crystal, case, functional, remark, result
amorphous In-Ga-Zn oxide (In:Ga:Zn = 2:3:1), "O atom (bonded to 2 In and 2 Ga; to 1 In and 2 Ga without the defect; 3.60 Å from the defect) at interstitial H (charge +1; as a hydroxyl; nearest metals Ga at 2.5 Å, Ga at 2.6 Å, Ga at 2.6 Å, Zn at 2.7 Å and In at 2.8 Å)", HSE06 on r2SCAN geometries, "such values missed their lab check; a learned potential made the glass; the sign means little, as η is near 1", C_Q(¹⁷O) 2.83 MHz
a-InGaO (In:Ga = 1:5), "O atom (bonded to 1 In and 2 Ga; 3.75 Å from the defect) at an O vacancy holding one H (charge +1; as H on metal; the missing O was bonded to 1 In and 2 Ga; nearest metals Ga at 1.6 Å, Ga at 2.0 Å, In at 2.5 Å, Ga at 3.3 Å and Ga at 3.6 Å)", r²SCAN, such values missed their lab check; a learned potential made the glass, C_Q(¹⁷O) 5.67 MHz; quadrupolar asymmetry parameter ηQ 0.28
amorphous Ga-Zn oxide (Ga:Zn = 5:1), "O atom (bonded to 1 Ga and 3 Zn at 1.79 to 2.38 Å), defect-free, quenched sample 6", r2SCAN with semicore states, such values missed their lab check; a learned potential made the glass, C_Q(¹⁷O) -3.75 MHz
a-GaZnO (Ga:Zn = 2:1), "O atom (bonded to 2 Ga and 1 Zn at 1.82 to 1.91 Å), defect-free, quenched sample 8", LAK on r2SCAN geometries, such values missed their lab check; a learned potential made the glass, C_Q(¹⁷O) 4.15 MHz
amorphous In-Ga-Zn oxide (In:Ga:Zn = 3:2:1), "O atom (bonded to 1 In and 2 Ga; 3.16 Å from the defect) at interstitial H (charge +1; as a hydroxyl; nearest metals Ga at 2.4 Å, Zn at 2.5 Å, Ga at 2.8 Å, Zn at 2.9 Å and Ga at 3.1 Å)", r²SCAN, such values missed their lab check; a learned potential made the glass, C_Q(¹⁷O) 5.11 MHz; quadrupolar asymmetry parameter ηQ 0.18